Calculated properties

[PBEsol against the same mixture relaxed again] cubic Laves phase Pt2La, compare: mixture: energy in PBEsol above the mixture of its competing phases = -31 meV per atom
[r2SCAN+rVV10] orthorhombic Tl2S3 (#36): magnetic moment = 0.00 μB/atom
[optB86b-vdW] trigonal BiSbTe2 (#156): density = 7.13 g/cm³, energy above competing phases = 46 meV/atom, states at Fermi level = 0.01 per eV per atom
[the RPA on a reaction (on r2SCAN's orbitals, with some energies from r2SCAN+rVV10)] orthorhombic AgSbS (#62) (remark: with the correction of another form of a product): energy given off on taking up O2 by the RPA = 5.62 eV per molecule